Simulation summary

| compound | symmetry | theory | E_form [eV atom⁻¹] |
|---|---|---|---|
| MnCu5Zn8 | C2 | r²SCAN | -0.05 |
| CaYIr4 | F-43m | r²SCAN | -0.71 |
| CuAtO3(OH) | Pnma | r2SCAN+U | -0.70 |
| La6Ag2N | P21/c | r²SCAN | -0.45 |
| CrZn15 | P-6m2 | r²SCAN | 0.00 |
| Rb3K3PuBr8 | R-3m | r2SCAN+U | -1.97 |
| AgBi2GeTe4 | P2/m | r2SCAN+rVV10 | -0.10 |
| BiSn4Te2Se | P2/m | r2SCAN+rVV10 | -0.19 |